crystal, system, functional, remark, Si 2p binding energy minus its mean over interior atoms of the silicon without the defect [eV]
SiO2 on Si(001) under 1.5% biaxial compression, Si atom (bonded to 4 O at 1.59 to 1.64 Å; 4.6 Å from the defect's centre; 5.4 Å into the amorphous SiO2 from the other interface) at interstitial H (charge +1; 4.8 Å into the amorphous SiO2 from the interface) in a stack, HSE06 ΔSCF, atoms' shifts narrowly missed their lab check; one small model of the interface; the frozen core made Si's shifts 12% too large in test molecules; includes this model's interface dipole, 5.04